Simulation summary

Q: What does DFT-LDA give for Al₈CoNi₂Pt (space group C2/m) (remark: doubtful: the cell and its end members may not have kept one structure)?
A: The mixing energy relative to Al₄PtNi and Al₄CoNi in the Cmmm structure is 23.66 meV per atom.